Calculated properties

ordered Mo0.5W0.5S2 in C2/m, No. 12, 2D sheet, 1-layer by PBE+D3(BJ) → average nearest-neighbor distance 2.405 Å, thickness between the outermost atoms 3.143 Å, length of lattice vector a 3.156 Å, unit-cell parameter b 5.468 Å